Measurements on Cs3Bi (Fm-3m) find a band gap of 0.55 eV (β). Within DFT-HSE06, Cs3Bi in Fm-3m is found to have a theoretical direct gap Eg^dir of 1.40 eV, a theoretical band gap including spin-orbit coupling of 0.54 eV and a theoretical direct gap Eg,dir with spin-orbit coupling included of 0.97 eV. TiP2O7 (titanium pyrophosphate) in P2_1/c, #14 was studied in DFT-r2SCAN, where its theoretical direct gap Eg^dir equals 3.13 eV. Within DFT-HSE06, CsHgNiCl6 in C2, #5 is found to have a theoretical direct gap Eg^dir of 0.84 eV. Within DFT-HSE06, LiTa3Ir4Sb4 in I-42m is found to have a theoretical direct gap Eg^dir of 1.82 eV, a theoretical band gap including spin-orbit coupling of 1.25 eV and a theoretical direct gap Eg,dir with spin-orbit coupling included of 1.71 eV.